Computed values

Within HSE06 on r2SCAN geometries, an O atom (bonded to 1 In, 1 Ga and 1 Zn; 4.00 Å from the defect) at an O vacancy holding two H (charge 0; as one H on metal and a hydroxyl; the missing O was bonded to 3 In; nearest metals In at 2.0 Å, In at 2.1 Å, In at 2.3 Å, Zn at 3.0 Å and Zn at 3.2 Å) in InGaZnO4 in the amorphous phase (remark: such values missed their lab check; a learned potential made the glass; it may ionize in a larger cell; includes a lasting rearrangement of the glass) is found to have a quadrupole coupling C_Q of ¹⁷O of 3.80 MHz. H3PO4-assisted hydrolysis of the Si–O bond in Si(OH)3-OSn(OH)3 (tin silicate cluster model) in aqueous solution (3 additional explicit water molecules, 1 M etchant, associative mechanism) was studied in ωB97M-V/C-PCM//B3LYP-D4 (remark: this method missed its lab check; in ωB97M-V/SMD it lies below a neighboring minimum, so is no barrier from that side; includes the metal's uptake of water; the metal may hold too few waters; forms with a further bridge, which can be much lower, were left out), where its Gibbs energy of the third transition state relative to the separated reactants (H transfer, 25 °C) equals 23.0 kJ/mol. (Ga, P) co-doped monoclinic HfO2 (P21/c) with 9.38% Ga and 9.38% P on the cation sites (σ = 0, single SQS configuration, Hf26Ga3P3O64) was studied in HSE (remark: not checked against measurements), where its mean optical permittivity equals 4.04. the gas-phase dissociative ionization e⁻ + InMe2(hfac) → InMe2 + hfac⁺ (rearranged) + 2 e⁻ (hfac: hexafluoroacetylacetonato) was studied in PBE0-D3(BJ)//ωB97X-D3(BJ) (remark: not checked against measurements), where its thermochemical threshold energy at 0 K equals 14.38 eV. Within LAK on r2SCAN geometries, a Zn atom (neighbours O at 1.93, 1.98, 2.02 and 2.19 Å; H at 1.80 Å; nearest metal Zn at 2.85 Å; 1.8 Å from the defect) at interstitial H (charge 0; as H on metal; nearest metals Zn at 1.8 Å, Zn at 1.8 Å, Ga at 2.4 Å, Ga at 2.7 Å and Zn at 3.0 Å) in amorphous 1:3:6 indium-gallium-zinc oxide (remark: a learned potential made the glass; the structure isn't a minimum in HSE06; this form is never the stable one in HSE06) is found to have a net s spin on the atom (in its PAW sphere) of -0.008 electrons, a net p spin on the atom (in its PAW sphere) of -0.005 electrons and a net d spin on the atom (in its PAW sphere) of 0.060 electrons. Within HSE06 at r2SCAN's lattice, Zr on Hf's site next to interstitial O in monoclinic HfO2 (P21/c) (charge 0, at a 3-fold site of O, C1 symmetry) is found to have a bond length O-O (at the defect) of 1.450 Å. Within r2SCAN+rVV10, the band of the twist of CH2 bonded to C and N (mixed with the rock of CH3 bonded to C; the lower in wavenumber of 2 such; 2 modes per cell) at the reacting site after the step O-H* + Hf(NEtMe)4 → O-Hf(NEtMe)3* + HNEtMe on Ge(100)-(2×1), with one OH and one H on each dimer, and every OH on the same side of the row (1.3 nm² cell) (remark: not checked against measurements; this method's intensities are noisy on Si and Ge, and weak ones by twofold or more; the product may have lower forms) is found to have an infrared intensity (per cell, field normal to the surface) of 1.0 km/mol. Within PBEsol ΔSCF on r2SCAN+rVV10 geometries, a C atom (bonded to H, C and N, and to Ru of the surface; one of 2 alike) of intact adsorbed 1,3-dimethylimidazol-2-ylidene on Ru(0001), with a quarter layer of O in hcp hollows (2×2) (coverage 0.99 per nm²) (remark: not checked against measurements; a bond of the surface opens) is found to have a core-level C 1s binding-energy shift (relative to C bonded to H, C and N in gaseous IMe, after adding the adsorbate-free surface's work function) of -0.10 eV. the clean GaAs(110) surface with an adsorbed Co_2 cluster (most stable structure found, including reactions with the surface) was studied in GGA-PBEsol (remark: the same calculation in r2SCAN+rVV10 missed its lab check; an atom lies within the surface; it reacts with the surface, and a lower structure may well be missing), where its binding energy per atom against isolated adatoms (positive if bound) equals 0.42 eV, its energy per atom relative to the bulk metal equals 1.34 eV and its binding energy per atom against free atoms (positive if bound) equals 4.48 eV. the gas-phase reaction CoCp(CO)(py) → CoCp(py) + CO (py: pyridine) was studied in a collision-limit estimate on r2SCAN-D4//PBE0-D3(BJ) (remark: not checked against measurements; a ground state's spin is unsure), where its log10 of an upper bound on the high-pressure rate constant in s⁻¹ (200 °C) equals 2.0, its log10 of an upper bound on the high-pressure rate constant in s⁻¹ (300 °C) equals 4.7 and its log10 of an upper bound on the high-pressure rate constant in s⁻¹ (400 °C) equals 6.5. An O vacancy holding one H (charge 0; as H on metal; the missing O was bonded to 3 Ga; nearest metals Ga at 1.8 Å, Ga at 1.9 Å, Ga at 2.3 Å, Ga at 2.9 Å and Ga at 3.3 Å) in amorphous ternary oxide containing gallium and zinc in a mole ratio of 5 to 1 was studied in r²SCAN (remark: not checked against measurements; a learned potential made the glass; this form is never the stable one in HSE06), where its standard deviation of the whole ESR pattern from In, Ga and H hyperfine splittings equals 70.1 mT, its standard deviation of the whole ESR pattern from In, Ga and H hyperfine splittings (without the nucleus that adds most) equals 25.6 mT and its participation ratio of the spin (as a share of a cell of about 170 atoms) equals 0.043. The reaction Zn* + TaF5(g) → [1 Ta in Zn's place, with 3 F adsorbed]* + ZnF2(g) at a top Zn atom (originally bonded to 3 O) on clean w-ZnO(10-10) (1.34 nm^2 surface supercell) was studied in r2SCAN+rVV10 (remark: not checked against measurements), where its reaction energy of the conversion equals -0.35 eV. Within transition-state theory on optB88-vdW//r2SCAN+rVV10, the reaction O-H* + MoO2Cl2 → O-MoO2Cl* + HCl at a full inhibitor layer of butyltrihydroxysilane (bound by Si(nBu)(OH)3 + OH* → SiC4H11O3* + H2O; 3.6 per nm²) on amorphous Al2O3 with 7.2 OH per nm² (1.11 nm² cell, gas at 10 Pa) (remark: not checked against measurements; from a constrained structure, not a true saddle; one patch of a glass that a learned potential made; the slab has a lower form; with estimated vibrations) is found to have a log10 of the rate constant of the reaction from the adsorbed state in s⁻¹ (400 °C) of 5.0. Within r2SCAN molecular dynamics, the recoil ejection of F from the surface of slab of Si(100)-(2×1) with each dimer atom capped by one H and 1.7 caps per nm² subsequently exchanged for F (momentum imparted along the outward normal to the topmost atom, F, held to the surface by 1 F-Si bond, 1.18 nm² surface cell at 0 K) (remark: this method missed its lab check on differences between elements' cohesive energies) is found to have a threshold recoil energy of 6.65 eV and a ratio of the threshold recoil energy to the frozen-atom removal energy of 1.14. Within scalar-relativistic r2SCAN, an isolated pair of neutral P and Tl atoms (lowest electronic state found, positive if the Tl end is positive) is found to have a dipole moment (0.25 Å apart) of 0.09 D, a dipole moment (0.3 Å apart) of 4.65 D, a dipole moment (0.35 Å apart) of 5.19 D, a dipole moment (0.4 Å apart) of 2.78 D, a dipole moment (0.45 Å apart) of 1.39 D and a dipole moment (0.5 Å apart) of 1.04 D. the gas-phase reaction Al(CH3)2Cl → Al(CH2)Cl + CH4 was studied in rev-vdW-DF2//PBE0-D3(BJ) (remark: not checked against measurements), where its reaction enthalpy at 298 K equals 267.7 kJ/mol. the gas-phase dissociative electron attachment e⁻ + SiCl3(OiPr) → SiCl3 + OiPr⁻ was studied in r2SCAN-D4//ωB97X-D3(BJ) (remark: not checked against measurements), where its thermochemical threshold energy at 0 K equals 3.10 eV. Within ωB97M-V//ωB97X-D3(BJ), the appearance of I⁺ from gaseous AsHI under electron impact (co-products: AsH + 2 e⁻) (remark: not checked against measurements) is found to have a thermochemical threshold energy at 0 K of 12.30 eV. the CHF2CFCHF2 + F⁻ channel of DEA to gaseous CHF2CF2CHF2 (parent molecule: 1,1,2,2,3,3-hexafluoropropane) was studied in r2SCAN-D4//ωB97X-D3(BJ) (remark: not checked against measurements), where its thermochemical threshold energy at 0 K equals 1.57 eV. the gas-phase reaction SiCl2(CH3)2 → SiCl(CH2)(CH3) + HCl was studied in RPBE//PBE0-D3(BJ) (remark: not checked against measurements), where its reaction enthalpy at 298 K equals 291.6 kJ/mol. A complex of a B substitutional on C and a P substitutional on Si (BC–PSi) in zinc-blende silicon carbide (charge-state-specific ground-state geometry) was studied in DD-r2SCAN (remark: not checked against measurements), where its relaxation volume (charge +1, Fermi level at the valence band top) equals 2.3 Å³, its relaxation volume (charge +1, Fermi level at the conduction band bottom) equals 2.0 Å³, its slope of the formation energy with tensile biaxial strain in the (001) plane (charge +1, Fermi level at the valence band top, minimum over orientations) equals -68 meV/%, its slope of the formation energy with tensile biaxial strain in the (001) plane (charge +1, Fermi level at the valence band top, maximum over orientations) equals 2 meV/%, its slope of the formation energy with tensile strain under uniaxial stress along [110] (charge +1, Fermi level at the valence band top, minimum over orientations) equals -43 meV/% and its slope of the formation energy with tensile strain under uniaxial stress along [110] (charge +1, Fermi level at the valence band top, maximum over orientations) equals 45 meV/%. HNMe2 adsorbed on β-Si3N4(0001) with 6.0 F and 6.0 NH per nm² (intact molecule, surface coverage 0.67 nm^-2) was studied in r2SCAN+rVV10, where its deformation energy of the surface equals 0.05 eV, its deformation energy of the adsorbate equals 0.00 eV, its interaction energy of the deformed adsorbate and surface equals -0.59 eV and its nonlocal dispersion term of the adsorption energy equals -0.22 eV. Within r2SCAN+rVV10, an unsupported 8-cation-layer Hf0.5Zr0.5O2 (011) slab cleaved from the monoclinic P21/c phase (alternating Hf/Zr planes, under +3% in-plane biaxial strain, no adsorbates) (remark: not checked against measurements) is found to have a mean bond length in cation layer 1 (counted from the face with the higher vacuum level) of 2.063 Å, a mean bond length in cation layer 2 (counted from the face with the higher vacuum level) of 2.138 Å, a mean bond length in cation layer 3 (counted from the face with the higher vacuum level) of 2.134 Å, a mean bond length in cation layer 4 (counted from the face with the higher vacuum level) of 2.148 Å, a mean bond length in cation layer 5 (counted from the face with the higher vacuum level) of 2.147 Å and a mean bond length in cation layer 6 (counted from the face with the higher vacuum level) of 2.139 Å. Within r2SCAN-D4//PBE0-D3(BJ), the gas-phase reaction Al(dmap)(CH3)2 → Al(CH3NCH2CH(CH3)O)(CH3)2 + CH3 (dmap: 1-dimethylamino-2-propoxide) (remark: not checked against measurements) is found to have a reaction enthalpy at 298 K of 280.9 kJ/mol. A complex of a N substitutional on O and an O-site vacancy (NO–VO) in cubic yttrium oxide (charge +1, atom: Y with 1 N at 2.17 Å and 4 O at 2.18 to 2.31 Å, 2.2 Å from the defect) was studied in PBEsol ΔSCF on r2SCAN geometries (remark: such values missed their lab check, which had only other elements), where its core-level Y 3d binding-energy shift (relative to the same site in the perfect crystal) equals -0.40 eV and its core-level Y 3d binding-energy shift (relative to the mean over Y's sites in the perfect crystal) equals -0.43 eV. Within RPBE, O diffusion along the coincidence interface of Rh(111) with Ta-terminated WC-type TaN(0001) (16:13 supercell match, relative rotation 13.9°, with the strain (1.5% and 1.5%) applied to TaN) (remark: the same calculation in r2SCAN missed its lab check; an idealized interface) is found to have an activation energy including any defect formation (along [-101]) of 2.31 eV, an activation energy including any defect formation (along [1-21]) of 2.31 eV, an activation energy in the easiest direction minus the bulk's of 0.98 eV and an activation energy in the easiest direction minus the bulk's, plus the segregation energy of -2.57 eV. The etch step *CuBr + *Br → CuBr2(g) (the Cu is an adatom, and takes Br from the terrace) on Cu(111) with 1.1 Br per nm² on its terrace (0.88 nm² cell) was studied in RPBE//r2SCAN+rVV10 (remark: not checked against measurements; the open-shell product is less sure), where its reaction energy (to the separated products) equals 1.66 eV and its desorption energy of the gaseous product equals 1.80 eV. the reaction Ta(N(CH3)2)(NH2)* + H* → Ta(NH2)* + HN(CH3)2* on N-terminated ε-TaN(10-11) was studied in optB88-vdW//rev-vdW-DF2 (remark: this method puts whole depositions too far uphill), where its reaction energy (each species adsorbed separately) equals 1.09 eV. the clean RuO2(110) surface with an adsorbed Ru_6 cluster (minimum-energy configuration found, non-reacted with the surface) was studied in GGA-PBEsol (remark: the same calculation in r2SCAN+rVV10 missed its lab check; the slab's magnetism may be an artefact), where its binding energy per atom against isolated adatoms (positive if bound) equals 1.44 eV, its energy to detach one atom as an isolated adatom equals 2.09 eV, its energy per atom relative to the bulk metal equals 1.63 eV and its binding energy per atom against free atoms (positive if bound) equals 6.14 eV. Y-doped polar orthorhombic (Pca2_1) ZrO2 with Y on 6.25% of cation sites, compensating vacancies on 1.56% and uncompensated vacancies on 1.56% of the O sites (zero pressure, single Zr30Y2O62 SQS realization, uniform (no nucleation or domain walls) switching through the tetragonal phase) was studied in r2SCAN+rVV10, where its volume per cation site (at the transition state) equals 34.21 Å³ and its theoretical band gap (at the transition state) equals 1.41 eV. An O atom (bonded to 4 In; 3.90 Å from the defect) at interstitial H (charge +1; as a hydroxyl; nearest metals In at 2.7 Å, In at 2.8 Å, In at 2.9 Å, In at 3.0 Å and In at 3.1 Å) in amorphous 4:1:1 indium-gallium-zinc oxide was studied in LAK on r2SCAN geometries (remark: such values missed their lab check; a learned potential made the glass; includes a lasting rearrangement of the glass), where its quadrupole coupling C_Q of ¹⁷O equals 2.69 MHz. the MoCl(OH) + Cl⁻ channel of DEA to gaseous MoCl2(OH) was studied in ωB97M-V//ωB97X-D3(BJ) (remark: not checked against measurements), where its thermochemical threshold energy at 0 K equals 0.57 eV.